Within Stillinger-Weber (force field), a nanosheet of W2Se3S (under an in-plane biaxial strain of -1%) is found to have an energy relative to the unstrained cell of 2.980 meV/atom and a mean in-plane stress, positive in tension of -1.598 N/m.